{"formula": "orthorhombic PtNiSi2", "sg": "Pmn21, #31", "case": "Pm order with 100% unlike pairs", "xc": "DFT (r2SCAN)", "theoretical band gap [eV]": 0.0}
{"formula": "monoclinic Ta4AlSiC2", "sg": "Pm, #6", "case": "at 20 GPa", "xc": "CHGNet 0.3.0 (machine-learned potential)", "volume [Å³ per atom]": 13}
{"formula": "monoclinic magnesium metasilicate", "sg": "C2/m, #12", "case": "at 6 GPa", "experiment": "MgSiO3 (enstatite, Pbca) at ambient pressure: band gap 8.8 eV (300 K, normal-incidence specular reflectance)", "xc": "HSE06@PBE", "theoretical band gap [eV]": 6.6}
{"formula": "monoclinic InAlNSb", "sg": "Cm, #8", "xc": "DFT (LDA)", "volume [Å³ per atom]": 19}
{"formula": "cubic double perovskite Ba2BiTaO6", "case": "-1.5% uniaxial strain along [001]", "xc": "PET-MAD-S 1.6+D3(BJ) (machine-learned potential)", "energy relative to the unstrained cell [meV/atom]": 3.043, "uniaxial stress, positive in tension [GPa]": -4.207}
{"formula": "trigonal HfZrSnO6", "sg": "P3m1, #156", "case": "at 5 GPa", "xc": "r2SCAN+rVV10", "electron effective mass [electron masses]": 0.71}
{"formula": "monoclinic GeSi2O6", "sg": "C2, #5", "case": "-2.4% uniaxial strain along [001]", "xc": "PET-OMAD-S+D3(BJ) (machine-learned potential)", "volume [Å³ per atom]": 12}
{"formula": "Ge3SiO8", "sg": "C2/m", "xc": "LDA+U", "electron effective mass [electron masses]": 0.30}
{"formula": "tetragonal scheelite BVO", "case": "+1.5% uniaxial strain along [110], other dimensions held", "xc": "DFT-PBEsol", "energy relative to the unstrained cell [meV/atom]": 1.717, "uniaxial stress, positive in tension [GPa]": 3.358}
{"formula": "KPb2PF2", "sg": "P-6m2", "case": "at 2 GPa", "xc": "DFT-PBEsol", "volume [Å³ per atom]": 21}
{"formula": "trigonal ScLuO3", "sg": "P3m1, #156", "xc": "DFT-PBEsol", "volume [Å³ per atom]": 12}
{"formula": "tetragonal MnCoAl2", "sg": "P4/mmm, #123", "case": "-1.2% biaxial strain in the (110) plane", "xc": "optB88-vdW", "magnetic moment [μB per atom]": 0.4}
{"formula": "hexagonal TiCo", "sg": "P-6m2, #187", "xc": "DFT-PBEsol", "volume [Å³ per atom]": 13}
{"formula": "rhombohedral Ga2AsSb", "sg": "R3m, #160", "case": "on the lattice of In2AsSb", "xc": "PET-MAD-S 1.6 (machine-learned potential)", "remark": "without LO-TO splitting", "highest zone-center phonon [cm⁻¹]": 194}
{"formula": "Ga3AlP3As", "sg": "Cm", "case": "+3% biaxial strain in the (001) plane, other dimensions held", "xc": "DFT (r2SCAN)", "hole mass (harmonic mean over directions) [m_e]": 0.207}
{"formula": "Ta2SiGe", "sg": "Pmm2", "xc": "DFT-PBEsol", "formation energy [eV per atom]": -0.3}